- NbCo4Ir (F-43m): r²SCAN absorption of a small sphere in water (400 to 700 nm) 10 μm²/μm³, absorption of a small sphere in water (700 to 1350 nm) 3.6 μm²/μm³
- C3H14AgClN6OS3 (P-1): r²SCAN+rVV10 bulk modulus 17 GPa